Calculations on the initial uptake of MoOCl4 after the inhibitor aniline (100 Pa; a full layer wherever it stays) on clean (110) surface of molybdenum in comparison with amorphous SiO<sub>2</sub> bearing 4.1 OH per square nanometer (precursor pressure at the surface 10 Pa) with transition-state theory on optB88-vdW//r2SCAN+rVV10 (no better than guessing on published processes) (remark: r2SCAN+rVV10 missed its lab check on sticking probabilities; first steps on ideal surfaces, not a film's selectivity; one patch of a glass that a learned potential made; the slab has a lower form; this approach missed its lab check on selectivity; uptake on Mo(110) may be too high) yield a log10 of the uptake rate on Mo(110) over that on SiO2 (250 °C) of 1.1 and a log10 of the uptake rate on Mo(110) over that on SiO2 (400 °C) of 1.9.